[rSCAN] MoTiN2 [R-3m]: density of states within about 0.2 eV of the Fermi energy = 0.501 states/eV per atom, mean Fermi velocity ⟨v_F⟩ = 5.495 10⁵ m/s